Simulation summary

Ba-doped monoclinic Hf0.5Zr0.5O2 (P21/c) with Ba on 3.12% of cation sites and charge-compensating vacancies on 1.56% of O sites, clamped to the polar phase's (111) plane at +3% biaxial strain, in its own lowest orientation, one quasi-random Zr16Hf15BaO63 cell; HSE06 on r2SCAN+rVV10 geometries (remark: not checked against measurements); HOMO offset relative to the polar Pca2_1 film, with levels aligned at the anions -0.03 eV; E_CBM − E_CBM(polar Pca21 film), aligned at the anions 0.02 eV
Ga-doped tetragonal (P42/nmc) ZrO2 with Ga on 12.5% of cation sites and compensating vacancies on 3.12% of O sites, clamped to the polar phase's (001) plane at 0% biaxial strain, in its own lowest orientation, one quasi-random Zr28Ga4O62 cell; HSE06 on r2SCAN+rVV10 geometries (remark: not checked against measurements; the polar phase is strongly distorted; the tetragonal cell is distorted, and is tetragonal only on average); HOMO offset relative to the polar Pca2_1 film, with levels aligned at the anions -0.09 eV; E_CBM − E_CBM(polar Pca21 film), aligned at the anions -0.12 eV
polar orthorhombic (Pca21) HfO2 with Ba on 6.25% of the cation sites and compensating vacancies on 3.12% of the O sites, clamped to the polar phase's (111) plane at -2% biaxial strain, in its own lowest orientation, one quasi-random Hf30Ba2O62 cell; HSE06 on r2SCAN+rVV10 geometries (remark: not checked against measurements); HOMO offset relative to the polar Pca2_1 film, with levels aligned at the anions 0.00 eV; E_CBM − E_CBM(polar Pca21 film), aligned at the anions 0.00 eV
La-doped tetragonal (P42/nmc) HfO2 with La on 6.25% of cation sites and compensating vacancies on 1.56% of O sites, clamped to the polar phase's (111) plane at 0% biaxial strain, in its own lowest orientation, one quasi-random Hf30La2O63 cell; HSE06 on r2SCAN+rVV10 geometries (remark: not checked against measurements; the tetragonal cell is distorted, and is tetragonal only on average); HOMO offset relative to the polar Pca2_1 film, with levels aligned at the anions 0.01 eV; E_CBM − E_CBM(polar Pca21 film), aligned at the anions 0.75 eV
tetragonal (P42/nmc) HfO2 with Al on 12.5% of the cation sites and compensating vacancies on 3.12% of the O sites, clamped to the polar phase's (001) plane at -2% biaxial strain, in its own lowest orientation, one quasi-random Hf28Al4O62 cell; HSE06 on r2SCAN+rVV10 geometries (remark: not checked against measurements; a more distorted form of the stress-free polar phase is lower; the tetragonal cell is distorted, and is tetragonal only on average); HOMO offset relative to the polar Pca2_1 film, with levels aligned at the anions -0.13 eV; E_CBM − E_CBM(polar Pca21 film), aligned at the anions 0.31 eV